GeBi2STe3, free-standing 2D crystal; LDA; calculated min. direct gap 0.488 eV
ZrZn3 (space group Pm-3m, No. 221); r²SCAN; lowest zone-center optical phonon frequency (negative if imaginary) 110.7 cm⁻¹